{"formula": "CsAsO2", "sg": "Pbcm", "xc": "hybrid DFT (HSE06)", "calculated band gap [eV]": 5.09}